Calculated properties

HSE06 with r2SCAN's spin-orbit shift run on Mo0.75W0.25Te2 on MoSTe finished: calculated band gap E_g of MoSTe = 1.490 eV, calculated band gap E_g of Mo₀.₇₅W₀.₂₅Te₂ = 1.328 eV
HSE06 with r2SCAN's spin-orbit shift run on bilayer with MoSeS on top of W₀.₂₅Mo₀.₇₅S₂ finished: calculated band gap E_g of W0.25Mo0.75S2 = 2.064 eV, calculated band gap E_g of MoSeS = 1.938 eV
HSE06 with r2SCAN's spin-orbit shift run on bilayer with MgAl₂Se₄ on top of MoTe₂ finished: calculated band gap E_g of MoTe₂ = 1.367 eV, calculated band gap E_g of MgAl₂Se₄ = 2.101 eV
HSE06 with r2SCAN's spin-orbit shift run on PtS2 on WSSe finished: calculated band gap E_g of WSSe = 1.904 eV, calculated band gap E_g of PtS₂ = 2.621 eV
HSE06 with r2SCAN's spin-orbit shift run on bilayer with MgAl₂Se₄ on top of GaS finished: calculated band gap E_g of GaS = 3.297 eV, calculated band gap E_g of MgAl₂Se₄ = 2.101 eV
HSE06 with r2SCAN's spin-orbit shift run on bilayer with W₀.₂₅Mo₀.₇₅S₂ on top of HfSe₂ finished: calculated band gap E_g of HfSe₂ = 1.132 eV, calculated band gap E_g of W0.25Mo0.75S2 = 2.064 eV
HSE06 with r2SCAN's spin-orbit shift run on HfSeS on WSe2 finished: calculated band gap E_g of WSe₂ = 1.720 eV, calculated band gap E_g of HfSeS = 1.411 eV
HSE06 with r2SCAN's spin-orbit shift run on bilayer with ZrSeS on top of PtTeSe finished: calculated band gap E_g of PtTeSe = 1.131 eV, calculated band gap E_g of ZrSeS = 1.376 eV